With r²SCAN, we obtain for Na$_{3}$O$_{4}$P (space group #161) a calculated band gap of 4.81 eV.